We ran HSE on the (100) surface of KNaSmNbO5 (space group P4/nmm) (5.6 Å film) and found that its largest local magnetic moment (spin contribution) is 4.868 Bohr magnetons.

When Fe_Mn in YCuMnTe3 (space group Cmcm) (substituted fraction x = 1/6) is calculated with LDA, the largest local magnetic moment (spin contribution) is 4.473 Bohr magnetons.

When HfV2MoO6 (space group R3) is calculated with SCAN+rVV10, the largest local magnetic moment (spin contribution) is 2.089 Bohr magnetons.

We ran r²SCAN on Na3MoCl6 (sodium hexachloromolybdate(III)) (space group P-31c) and found that its largest local magnetic moment (spin contribution) is 2.292 Bohr magnetons.

When a NiTi2O5(001) slab (space group Cmcm) (d_slab = 9.8 Å) is calculated with HISS, the largest local magnetic moment (spin contribution) is 1.751 Bohr magnetons.

We ran r²SCAN on a Cs2CuMnCl6(100) slab (space group I4/mmm) (d_slab = 10.8 Å) and found that its largest local magnetic moment (spin contribution) is 4.272 Bohr magnetons.

We ran GGA-PBEsol on a slab cut parallel to the (001) plane of Pt2NiCu3 (approximately 11 Å thick, indexed in the ordered unit cell, with Co on the outermost Cu sites) and found that its largest local magnetic moment (spin contribution) is 2.022 Bohr magnetons.

We ran r2SCAN+rVV10 on SrV2O5 (space group P21/m) and found that its largest local magnetic moment (spin contribution) is 0.765 Bohr magnetons.

We ran GGA-PBEsol on Cs6Ca6SeI17 (space group Cm) and found that its largest local magnetic moment (spin contribution) is 0.615 Bohr magnetons.

When BaMgRu2O8 (space group I-4) is calculated with HSE, the largest local magnetic moment (spin contribution) is 1.108 Bohr magnetons.

We ran GGA-PBEsol on a HoRu2Si2(100) slab (space group I4/mmm) (d_slab = 4.1 Å) and found that its largest local magnetic moment (spin contribution) is 3.560 Bohr magnetons.

When a Tl2MnSnTe4(100) slab (space group I-42m) (d_slab = 12.6 Å) is calculated with HSE (remark: not the ground state), the largest local magnetic moment (spin contribution) is 4.652 Bohr magnetons.